Computed values

compound & symmetry & functional & remark & calculated bandgap [eV] \\
\hline
Cs$_2$RbAl$_2$AsSe$_3$ & Pnma, #62 & HSE06 hybrid DFT & - & 2.66 \\
Cr$_7$C$_5$ & Pnma, #62 & DFT (PBEsol) & - & 0.00 \\
LaAgO3 & Pbcm & HSE06 hybrid DFT & - & 2.74 \\
KBaZrTaO$_6$ & F$\bar{4}$3m, #216 & HSE06 hybrid DFT & - & 4.14 \\
SrLaMnAlO6 & P4/nmm & HSE06 hybrid DFT & - & 3.18 \\
LiCaYMg$_3$N$_4$ & P3m1, #156 & HSE06 hybrid DFT & - & 3.21 \\
Ag$_{15}$AuGa$_8$B$_8$O$_{32}$ & I$\bar{4}$, #82 & r²SCANh & - & 1.35 \\
AgBSe$_2$ & I$\bar{4}$2d, #122 & HSE06 hybrid DFT & - & 2.56 \\
AgGeSiP$_3$ & Cm, #8 & HSE06 hybrid DFT & - & 0.31 \\
FeIn$_2$GaO$_6$ & R3, #146 & r²SCANh & - & 3.14 \\
TlCd$_2$InO$_2$(OH)$_4$F$_2$ & P1, #1 & HSE06+D3 & - & 2.82 \\
LiLa$_4$Cu$_3$O$_4$Se$_4$ & P$\bar{4}$2m, #111 & HSE06 hybrid DFT & - & 2.95 \\
BaCa4Te5 & R-3m & HSE06 hybrid DFT & - & 1.91 \\
Hf3MoO9 & P-1 & r2SCAN meta-GGA & - & 2.89 \\
Na$_5$Nd$_4$Au(BO$_3$)$_6$ & Cm, #8 & HSE06 hybrid DFT & 4f levels left out & 4.90 \\
Mg$_8$Hg$_7$TcTe$_{16}$ & R3m, #160 & r²SCAN+rVV10 & - & 0.34 \\